DFT results

Calculations on an ultrathin sheet of WMoTe<sub>4</sub> (-2% biaxial strain in its plane) with DFT (PBEsol) yield a calculated bandgap of 1.1 eV.
Calculations on CeZnCuO4 [I4mm] with LDA+U yield an electronic density of states near the Fermi level (within about 0.2 eV) of 0.158 states/eV per atom.
Calculations on GeSbCl [P3m1] with PET-OMAD-S (machine-learned potential) (remark: doubtful: it relaxed to a cell whose proportions differ from the given one's by over 8%) yield a formation energy of -0.1 eV/atom.
With DFT (PBE), we obtain for jacutingaite-type Pd<sub>2</sub>HgSe<sub>3</sub> a calculated bandgap of 0.0 eV.